First-principles data

formula & theory & remark & antiphase boundary energy [J/m²] \\
\hline
1/2[1 $\bar{1}$ 1](3 1 0) antiphase boundary in CsCl-type OsAl & PBEsol & not checked against measurements & 0.331 \\